wurtzite cadmium telluride was studied in at 0 K, r2SCAN+rVV10, where its largest clamped Pockels coefficient r equals 6.11 pm/V, its clamped n³r in the best direction equals 121.6 pm/V and its largest clamped n³r over the permittivity along the field equals 11.68 pm/V.
Ni6AlTe2 in I4mm was studied in r2SCAN+rVV10, where its density equals 8.27 g/cm³, its energy above competing phases equals 41 meV/atom, its cohesive energy equals 4.51 eV/atom and its states at Fermi level equals 0.50 per eV per atom.
Within DFT-r2SCAN, the (113) surface of Mg2WPt9 in P4/mmm is found to have a surface energy of 1.84 J/m2.
Within DFT-r2SCAN, the (11-20) surface plane of hexagonal Ti5Ga3B in P63/mcm, no. 193 is found to have a surface energy of 2.09 J/m2.
Within HSE06, on the structure from r2SCANh, of the electrons alone, at long wavelengths, orthorhombic Ti3SnO8 in Cmmm, no. 65 is found to have a refractive index in HSE06 of 2.320 and a birefringence in HSE06 of 0.201.
Sr2CaSn5 in Cmcm was studied in DFT-r2SCAN, where its calculated band gap equals 0.00 eV.
Within evGW0 from r2SCAN, monoclinic ZrNbO4 in C2/m, no. 12 is found to have a least direct gap by evGW0 of 1.56 eV.
The (021) surface plane of orthorhombic Zr3Ru in Cmcm, no. 63 was studied in DFT-r2SCAN, where its surface energy equals 1.82 J/m2.